DFT results

crystal, symmetry, method, hull distance [meV atom⁻¹], cohesive energy [eV atom⁻¹], mass density [g/cc], experiment
fluorite CdF2, Fm-3m, r2SCAN, 0.0, 3.44, 6.39, "cohesive energy = 3.32 eV per atom (heats of formation), density = 6.382 g/cm³ (293 K, given as specific gravity)"